Calculated properties

According to RPBE, the Si adatom on Si-terminated C11b MoSi2(112) (top atoms shifted to the lowest form found in the cut's own cell) (remark: not checked against measurements; may depend on the cell's size; this form of the face wouldn't be stable in equilibrium; may not be converged with the cell's size) has an effective formation energy at 300 °C relative to the stoichiometric bulk crystal of 0.04 eV.
At the rev-vdW-DF2 level, 5-atom Sb cluster on the clean buckled-dimer Ge(100)-p(2×2) surface (unreacted with the surface) (remark: the same calculation in r2SCAN+rVV10 missed its lab check; may include a change of the surface itself) shows a ΔE(upright or heaped − flat-lying) of 0.13 eV.
At the DD-r²SCAN level, the nitrogen-magnesium pair (N_C–Mg_Si) in 4H-silicon carbide (in its lowest form at each charge) (remark: not checked against measurements) shows a trace of the relaxation volume tensor for q = +1, E_F at the VBM of 4.2 Å³, a relaxation volume for q = +1, E_F at the CBM of 4.7 Å³, a strain derivative of the defect formation energy, dE_f/dε, for biaxial tension in the (001) plane, q = +1, E_F at the VBM of -190 meV/%, a strain sensitivity of the defect formation energy under [100] uniaxial tensile stress, signed minimum over orientations (q = +1, Fermi level at VBM) of -100 meV/% and a max ∂E_form/∂ε for [100] uniaxial stress, tension positive, maximum taken over orientations, charge state q = +1, ε_F = VBM of -26 meV/%.
At the PBEsol ΔSCF on r²SCAN+rVV10 geometries level, a Ti atom (in Cl3Ti; bonded to 3 Cl, and to P of the surface) of the adsorbed product of the step TiCl4 → TiCl3* + Cl* on pristine InP(110) (coverage 0.68 per nm²) (remark: its lab check passed, but had no case like this; its calibration, in a metal, may not carry over; the product may have lower forms; less sure, as electrons probably drifted into a level that the hole pulls down; less sure for a transition metal in a compound) shows an E_B(Ti 2p3/2) (adsorbate-free surface E_vac = 0, calibrated to one experimental line) of 461.06 eV.